Computed values

Calculations on 2H-MoTe2:Hf (P63/mmc, [Hf] = 5.4×10²⁰ cm⁻³, 4.17% of Mo sites) (no SOC, bulk layered, periodic neutral dopants at the undoped r2SCAN+rVV10 lattice constants, mm2 site) with TASK on r²SCAN+rVV10 geometries (remark: not checked against measurements; another form is close in energy, and other methods may prefer it) yield an energy of the K conduction-band valley above the conduction-band minimum (undoped host) of 0.027 eV, a change upon doping in the energy offset of the K conduction valley from the CBM of 0.028 eV, an energy depth of the K valence valley under the valence band edge, undoped host of 0.038 eV and a doping-induced change in the energy separation between the valence band maximum and the valence valley at K of -0.053 eV.
Calculations on 2H-MoTe2 (P63/mmc) with Re on 2% of the Mo sites (2.6×10²⁰ cm⁻³) (bulk layered crystal, periodic array of neutral dopants, at the undoped r2SCAN+rVV10 lattice, site symmetry mm2, no spin-orbit coupling) with r²SCAN on r²SCAN+rVV10 geometries (remark: not checked against measurements; another form is close in energy, and other methods may prefer it) yield an energy of the K conduction-band valley above the conduction-band minimum (undoped host) of 0.138 eV, a change upon doping in the energy offset of the K conduction valley from the CBM of -0.014 eV, an energy depth of the K valence valley under the valence band edge, undoped host of 0.071 eV and a doping-induced change in the energy separation between the valence band maximum and the valence valley at K of -0.006 eV.